Calculated properties

When InGaAs2 (P3m1) is calculated with PBE+D4 (remark: doubtful: it includes the strain energy of another functional's geometry), the mixing enthalpy with respect to P63mc InAs and P63mc GaAs is 32.83 meV/atom.
When the (110) surface of Cs2BrI (P4/mmm) (9.3 Å film) is calculated with HSE06@PBE, the calculated energy band gap is 4.50 eV.